{"compound": "GaNi2Y", "system": "(11-20) thin film, ~12 Å thick, indexed on the ordered crystal's axes, outermost Ga replaced by Sn", "method": "MVS", "work function [eV]": 4.4}
{"compound": "Zn2AuY3", "space_group": "P-3m1", "system": "(10-10) surface plane, 13.0 Å slab", "method": "vdW-DF3-opt2", "remark": "doubtful: it includes the strain energy of another functional's geometry", "surface energy [J/m2]": 1.3}